the transition state for the gas-phase ligand-exchange reaction NbI₅ + SiCl₄ → NbClI₄ + SiCl₃I (via the spin-singlet route) was studied in ωB97X-D3(BJ), where its Nb-I distance (breaking bond) equals 2.82 Å, its Nb-I Mayer bond order (breaking bond) equals 0.77, its Si-Cl distance (breaking bond) equals 2.26 Å, its Si-Cl Mayer bond order (breaking bond) equals 0.75, its Nb-Cl distance (forming bond) equals 2.61 Å and its Nb-Cl Mayer bond order (forming bond) equals 0.56.